{"compound": "ordered SiTe₁.₅S₀.₅", "space_group": "C2, monoclinic", "method": "GLLB-SC", "hole mass (harmonic mean over directions) [m_e]": 0.847}
{"compound": "SnZnSe₂", "space_group": "R3m, rhombohedral", "system": "under 2 GPa", "method": "vdW-DF2", "volume [Å³ per atom]": 29.3}
{"compound": "ordered Mg₀.₂₅Zn₀.₇₅Te₀.₂₅Se₀.₇₅", "space_group": "Pm, monoclinic", "method": "PET-MAD-S 1.6 (machine-learned potential)", "formation energy [eV per atom]": -0.92}
{"compound": "TlNaTeBr₄Cl₂", "space_group": "C2, monoclinic", "method": "rSCAN", "hole mass (harmonic mean over directions) [m_e]": 1.207}
{"compound": "ordered ZrIn₀.₅Al₀.₅", "space_group": "P4/mmm, tetragonal", "system": "+1% biaxial strain parallel to (100), zero out-of-plane strain", "method": "HSE06", "lowest optical phonon at the zone centre (negative if imaginary) [cm⁻¹]": 95.91}
{"compound": "trigonal Ti₂C", "space_group": "R3̄m, rhombohedral", "method": "PBEsol", "resistivity times mean free path, ρλ (in the basal plane) [10⁻¹⁶ Ω m²]": 10.67, "resistivity times mean free path, ρλ (along c) [10⁻¹⁶ Ω m²]": 19.81, "energy relative to the Fd-3m structure [meV/atom]": 10.85}
{"compound": "CGe₂Si₅", "space_group": "P3m1, trigonal", "method": "PBEsol", "density of states within about 0.2 eV of the Fermi level [states/eV per atom]": 0.095}
{"compound": "TiSi3C4", "space_group": "Pmm2", "system": "+0.5% biaxial strain in the (001) plane", "method": "r²SCAN", "lowest optical phonon at the zone centre (negative if imaginary) [cm⁻¹]": 207.1, "mean electronic relative permittivity": 9.184, "long-wavelength refractive index (mean over directions)": 3.031}